Simulation summary

Task: estimate the PBEsol result for rhombohedral ordered AlP0.25Sb0.75 (space group R3m).
Answer: Voigt–Reuss–Hill shear modulus 30.97 GPa, E_Hill 79.02 GPa, elastic stiffness constant C11 103.9 GPa, elastic stiffness constant C12 36.92 GPa and elastic stiffness constant C13 32.75 GPa

Task: estimate the PET-OMAD-S (machine-learned potential) result for tetragonal HfZr2CN2 (space group I4/mmm).
Answer: Voigt–Reuss–Hill shear modulus 147.4 GPa, E_Hill 366.3 GPa, elastic stiffness constant C11 429.1 GPa, elastic stiffness constant C12 191.4 GPa, elastic stiffness constant C13 97.60 GPa and elastic stiffness constant C33 502.2 GPa

Q: What does PET-OMAD-S (machine-learned potential) give for tetragonal ordered ScAl0.5In2.5 (space group I4/mmm)?
A: The Voigt–Reuss–Hill shear modulus is 30.12 GPa, the E_Hill is 79.39 GPa, the maximum zone-centre vibrational frequency of the computational cell is 220.9 1/cm, the E_mix (ref. ScAl3 and ScIn3, both Pm-3m) is 28.52 meV per atom, the ν (Hill average) is 0.318 and the aggregate compressional wave velocity VP is 4.072 km s⁻¹.

Task: estimate the PBE result for rock-salt SrSe (space group Fm-3m).
Answer: Voigt–Reuss–Hill shear modulus 27.15 GPa, E_Hill 66.79 GPa, elastic stiffness constant C11 93.14 GPa, elastic stiffness constant C12 15.32 GPa, elastic stiffness constant C44 21.26 GPa and ν (Hill average) 0.230